Simulation summary

## gaseous cyclo[C(CH2CH3)(SiH3)CHCHCHCH]
PBE0-D3(BJ) results
max. Si-H bond length: 1.49 Å

## gaseous SiH3OCH(CH3)2
PBE0-D3(BJ) results
max. Si-H bond length: 1.49 Å